Simulation summary

compound & space group & functional & calculated smallest direct band-gap energy Eg,dir [eV] & calculated Eg (with SOC) [eV] \\
\hline
Sc2H2BrCl3 & P3m1 & DFT-HSE06 & 3.93 & 3.88 \\
Pb4Gd3BiO14 (lead gadolinium bismuth oxide) & R-3m & DFT-HSE06 & 2.56 & 2.41 \\